Q: What does optB88-vdW give for MnZnO2 (space group Pmc21) (-1% biaxial strain in the (001) plane)?
A: The calculated band gap is 0.00 eV.

Q: What does PBE give for CHfN$_3$Zr$_3$ (space group R3m) ((0001) in-plane biaxial strain of +2.4%, no out-of-plane cell relaxation)?
A: The calculated band gap is 0.00 eV.